First-principles data

compound & symmetry & theory & remark & result \\
\hline
a-Al2O3 with a Rh3Hf metal gate & - & r2SCAN with HSE06 band edges & a learned potential made the glass; doubtful & p-SBH 4.01 eV \\
Mg in Cu at 600 K & - & r²SCAN & - & free energy of grain boundary segregation -0.460 eV; minimum segregation energy -0.618 eV; solute relaxation volume 5.38 Å³ \\
hexagonal Cd(0001) deposited on cubic C(111), lattice match 3 & - & r2SCAN+rVV10 & - & smallest cross-interface atomic separation 2.28 angstrom \\
AgNbO3–SrSnO3 heterointerface on a (001) GdScO3 substrate & - & a dielectric-dependent hybrid + spin-orbit coupling & - & Ev(AgNbO3) - Ev(SrSnO3) 1.39 eV; computed band gap of AgNbO3 2.27 eV; computed band gap of SrSnO3 4.50 eV \\
cubic CuBr(110)/rhombohedral RhF3(10-14) heterojunction & - & r2SCAN+rVV10 with HSE06 band edges & - & Ev(CuBr) - Ev(RhF3) 0.894 eV; Ec(CuBr) - Ec(RhF3) -0.121 eV \\
Nb8AuIn intermetallic & #99 & r²SCAN & - & magnetic moment 0.0 μB/atom \\
α-CaF2(110) deposited on palmierite-type Sr3V2O8(01-12) & - & r2SCAN+rVV10 & - & work of separation 1.09 J/m^2; smallest cross-interface atomic separation 2.22 angstrom; interfacial dipole -0.759 eV \\
ZnO–CdxZn1−xO (x = 0.0625) heterointerface on a (10−10) Cd0.0625Zn0.9375O substrate & - & HSE06 + spin-orbit coupling & - & Ec(Cd0.0625Zn0.9375O) - Ec(ZnO) -0.165 eV; computed band gap of ZnO 2.44 eV; computed band gap of Cd0.0625Zn0.9375O 2.29 eV \\
trigonal SiO2(10-10)/orthorhombic Si2N2O(100) heterojunction, lattice match 2 & - & r2SCAN+rVV10 with HSE06 band edges & - & Ev(SiO2) - Ev(Si2N2O) -1.59 eV; Ec(SiO2) - Ec(Si2N2O) -0.380 eV \\
Hf5Al3N & P63/mcm & r²SCAN & - & shear modulus of elasticity 91 GPa; E 224 GPa \\
Ti6Ga2N & Fm-3m & r²SCAN & - & ΔHf -0.7 eV/atom \\
olivine-type BeAl2O4 & - & r²SCAN & - & magnetic moment 0.0 μB/atom \\